According to r²SCAN+U+rVV10, Cl8 Fe1 Os1 in P2/c, #13 has a volume of 24 A^3/atom.